crystal, symmetry, method, electron band mass [m_0]
TiOCl₃, #4, r²SCAN+rVV10, 3.00
Ni₄AmO₈, #12, r²SCAN+U, 2.80
SrBiMnSbO6, Pc, r²SCAN+U, 1.10
Ce₂OS₂, #62, r2SCAN, 1.30